compound  space group  functional  HSE06 direct–fundamental gap difference including SOC [eV]  decrease in the HSE06 bandgap on including SOC [eV]
Ac1 Nb1 O6 Ra2  No. 12  HSE06 with spin-orbit coupling  0.06  0.12
Li2 Mg1 S4 Sn1  No. 82  HSE06 with spin-orbit coupling  0.00  0.02
MgCd2S3  P-3m1  HSE06 with spin-orbit coupling  0.62  0.02
Cs2 I6 Po1  No. 225  HSE06 with spin-orbit coupling  0.00  0.67
S4 Ta1 Tl3  No. 217  HSE06 with spin-orbit coupling  0.25  0.55
half-Heusler LiMgBi  F-43m  HSE06 with spin-orbit coupling  0.00  0.64
Rb2 Te2  No. 55  HSE06 with spin-orbit coupling  0.08  0.05
LaWN3  R3c  HSE06 with spin-orbit coupling  0.25  0.12
Bi1 La1 Na2 S4  No. 5  HSE06 with spin-orbit coupling  0.04  0.73
Cu1 Ga1 Li1 Sc1  No. 216  HSE06 with spin-orbit coupling  0.70  0.00
Ag1 Li1 Na1 Sb1  No. 216  HSE06 with spin-orbit coupling  0.00  0.20
Bi1 Na1 O8 W2  No. 82  HSE06 with spin-orbit coupling  0.37  0.61
RbZn4As3  P-6m2  HSE06 with spin-orbit coupling  0.04  0.11
Ag1 Lu1 O1 Se1  No. 73  HSE06 with spin-orbit coupling  0.00  0.06
stannite-type Cu2CdSnSe4  -  HSE06 with spin-orbit coupling  0.00  0.07
Br1 Sb1 Se1  No. 62  HSE06 with spin-orbit coupling  0.18  0.16
Al2 Se3  No. 33  HSE06 with spin-orbit coupling  0.00  0.05
Ga1 In1 Se4 Zn1  No. 82  HSE06 with spin-orbit coupling  0.00  0.14
Al1 Cs1 S1 Te1  No. 9  HSE06 with spin-orbit coupling  0.17  0.08
K2YCuSb2  P-4m2  HSE06 with spin-orbit coupling  0.00  0.05
As2 Ca1 Cu2 Mg1  No. 166  HSE06 with spin-orbit coupling  0.59  0.05
In3GaP4  I-42m  HSE06 with spin-orbit coupling  0.00  0.04
Bi1 I1 Te1  No. 12  HSE06 with spin-orbit coupling  0.15  0.72
zinc-blende CdS  F-43m  HSE06 with spin-orbit coupling  0.00  0.02